DFT results

Na2Sr6Rh (space group Fm-3m)
functional: r2SCAN
magnetisation: 0.010 T
spin polarisation at Fermi level: 11 %

monoclinic Np₃NaRb₂S₈ (space group Pc)
functional: r2SCAN+rVV10
magnetisation: 0.22 T

NbFe (space group Pm-3m)
functional: r2SCAN
magnetisation: 0.44 T
spin polarisation at Fermi level: 49 %

monoclinic CeKSiSe₄ (space group P2₁)
functional: r2SCAN+rVV10
magnetisation: 0.058 T